Within RPBE, a 6-atom Sb cluster on bare β-Mo2N(001) (unreacted with the surface) (remark: the same calculation in r2SCAN+rVV10 missed its lab check) is found to have an energy of the heaped or upright form less the flat-lying form of 1.23 eV.

Within rev-vdW-DF2, 2-atom manganese nucleus on α-cristobalite SiO$_2$(101) bearing 4.9 single (non-geminal) silanols per nm² (unreacted with the surface) (remark: the same calculation in r2SCAN+rVV10 missed its lab check; the heaped form may be barely stable, or a saddle; its magnetic state differs between methods) is found to have an energy of the heaped or upright form less the flat-lying form of 0.20 eV.

Within rev-vdW-DF2, Sn_5 cluster on Si(111):H with each top-layer Si atom bonded to one H (unreacted with the surface) (remark: the same calculation in r2SCAN+rVV10 missed its lab check; rests on an intact structure that is metastable against reacting with the surface) is found to have an energy of the heaped or upright form less the flat-lying form of -0.97 eV.

cluster of 6 W atoms on Ru(0001) (unreacted with the surface) was studied in r2SCAN+rVV10 (remark: this method missed its lab check; a larger cell may hold a lower, longer shape; the program warned about an electronic state), where its energy of the heaped or upright form less the flat-lying form equals 1.07 eV.

Within RPBE, Ta6 cluster adsorbed on the bare (100) surface of distorted cubic TaN (unreacted with the surface) (remark: the same calculation in r2SCAN+rVV10 missed its lab check; rests on an intact structure that is metastable against reacting with the surface; a soft, vacancy-free slab, unlike the real crystal) is found to have an energy of the heaped or upright form less the flat-lying form of 0.86 eV.

Within rev-vdW-DF2, a 5-atom Ru cluster on a free monolayer of MoS2, with one top S in 16 missing (unreacted with the surface) (remark: the same calculation in r2SCAN+rVV10 missed its lab check) is found to have an energy of the heaped or upright form less the flat-lying form of -1.68 eV.

Within RPBE, Cu_6 cluster on the clean ZrN(100) surface (unreacted with the surface) (remark: the same calculation in r2SCAN+rVV10 missed its lab check; the flat form isn't level) is found to have an energy of the heaped or upright form less the flat-lying form of -0.33 eV.

Mo_2 on TiN(111):NH, with NH in all sites of the next N layer (unreacted with the surface) was studied in RPBE (remark: the same calculation in r2SCAN+rVV10 missed its lab check; rests on an intact structure that is metastable against reacting with the surface; an idealized termination), where its energy of the heaped or upright form less the flat-lying form equals 0.28 eV.

Co_6 cluster on monolayer WSe$_2$ (unreacted with the surface) was studied in rev-vdW-DF2 (remark: the same calculation in r2SCAN+rVV10 missed its lab check; rests on an intact structure that is metastable against reacting with the surface), where its energy of the heaped or upright form less the flat-lying form equals -1.72 eV.

a 4-atom Sn cluster on graphene (unreacted with the surface) was studied in PBEsol (remark: the same calculation in r2SCAN+rVV10 missed its lab check; the heaped form may be barely stable, or a saddle), where its energy of the heaped or upright form less the flat-lying form equals 0.12 eV.

cluster of 3 Au atoms on W(110) (unreacted with the surface) was studied in RPBE (remark: the same calculation in r2SCAN+rVV10 missed its lab check), where its energy of the heaped or upright form less the flat-lying form equals 0.81 eV.

Within RPBE, cluster of 4 Ag atoms on Al(111) (unreacted with the surface) (remark: the same calculation in r2SCAN+rVV10 missed its lab check) is found to have an energy of the heaped or upright form less the flat-lying form of 0.38 eV.

Cu_6 cluster on the clean RuAl(110) surface (unreacted with the surface) was studied in RPBE (remark: the same calculation in r2SCAN+rVV10 missed its lab check), where its energy of the heaped or upright form less the flat-lying form equals 0.58 eV.

Within RPBE, cluster of 6 Mo atoms on Cu(100) (unreacted with the surface) (remark: the same calculation in r2SCAN+rVV10 missed its lab check) is found to have an energy of the heaped or upright form less the flat-lying form of 0.95 eV.

Within PBEsol, a 5-atom Cu cluster on monolayer WS2 (unreacted with the surface) (remark: the same calculation in r2SCAN+rVV10 missed its lab check; the flat form isn't level) is found to have an energy of the heaped or upright form less the flat-lying form of -0.04 eV.

cluster of 4 Ir atoms on Mo(110) (unreacted with the surface) was studied in r2SCAN+rVV10 (remark: this method missed its lab check), where its energy of the heaped or upright form less the flat-lying form equals 2.55 eV.

Sn_4 cluster on the clean GaN(10-10) surface (unreacted with the surface) was studied in PBEsol (remark: the same calculation in r2SCAN+rVV10 missed its lab check), where its energy of the heaped or upright form less the flat-lying form equals 1.20 eV.

a supported Al_4 cluster on 1L PtSe$_2$ (1T polytype) (unreacted with the surface) was studied in rev-vdW-DF2 (remark: the same calculation in r2SCAN+rVV10 missed its lab check; rests on an intact structure that is metastable against reacting with the surface; the flat form isn't level), where its energy of the heaped or upright form less the flat-lying form equals -0.02 eV.

a 2-atom Mo cluster on bare Si0.5Ge0.5(100), with buckled dimers (p(2×2)) (unreacted with the surface) was studied in rev-vdW-DF2 (remark: the same calculation in r2SCAN+rVV10 missed its lab check; an atom lies within the surface; may include a change of the surface itself; rests on an intact structure that is metastable against reacting with the surface), where its energy of the heaped or upright form less the flat-lying form equals 1.05 eV.

Within RPBE, cluster of 3 Ir atoms on Co(0001) (unreacted with the surface) (remark: the same calculation in r2SCAN+rVV10 missed its lab check; the heaped form may be barely stable, or a saddle) is found to have an energy of the heaped or upright form less the flat-lying form of 1.58 eV.

Pt_2 on monolayer h-BN (unreacted with the surface) was studied in PBEsol (remark: the same calculation in r2SCAN+rVV10 missed its lab check), where its energy of the heaped or upright form less the flat-lying form equals -0.33 eV.

Within PBEsol, a supported Pd_5 cluster on bare α-Al$_2$O$_3$(0001) (unreacted with the surface) (remark: the same calculation in r2SCAN+rVV10 missed its lab check; the flat form isn't level) is found to have an energy of the heaped or upright form less the flat-lying form of -0.10 eV.

Within PBEsol, 4-atom In cluster on the unpassivated (001) surface of β-Mo$_2$N-type tetragonal W$_2$N (unreacted with the surface) (remark: the same calculation in r2SCAN+rVV10 missed its lab check; the surface is metastable, as it has a lower form) is found to have an energy of the heaped or upright form less the flat-lying form of 0.80 eV.

Within HSE06+D3(BJ)//r2SCAN+rVV10, Pt_6 cluster on the clean m-HfO$_2$(-111) surface (unreacted with the surface) (remark: the same calculation in r2SCAN+rVV10 missed its lab check; rests on an intact structure that is metastable against reacting with the surface; the flat form isn't level) is found to have an energy of the heaped or upright form less the flat-lying form of -0.39 eV.